Computed values

fluorinated m-HfO2(-111) with 18.3 F/nm², reaction Hf(C2H5)3* + F* → Hf vacancy + HfF(C2H5)3(g) at a top Hf atom (originally bonded to 6 F; already out on the surface, 6.3 Å from its lattice site), reconstructed surface, 1.31 nm² cell / HSE06-D3(BJ)//r2SCAN+rVV10 (remark: not checked against measurements; the surface has many rebuilt forms, and lower ones may exist; the surface is metastable, as it has a lower form) / desorption energy (E_des) of the etch product: 2.54 eV
unmodified α-Al2O3(0001) surface, reaction Al(OiPr)3* + 3 H* (on O) → Al vacancy holding 3 H + Al(OiPr)3(g) at a top Al atom (originally bonded to 3 O), in-plane supercell area: 1.37 nm2 / r2SCAN+rVV10 (remark: not checked against measurements) / desorption energy (E_des) of the etch product: 7.62 eV